DFT results

Ru₃ULa₃ (R3c) by r²SCAN → formation energy per atom -0.30 eV per atom
As₂Te₂S (P2₁/c) by r²SCAN+rVV10 → magnetic moment per atom 0.00 Bohr magnetons per atom
Ga7As5Se2I2 (Imm2) by HSE → calculated Eg (direct) 1.61 eV
ScKSe₂ (R-3m) by r²SCAN+rVV10, with polar phonons by Feynman's polaron → effective mass of the large hole polaron 0.753 m₀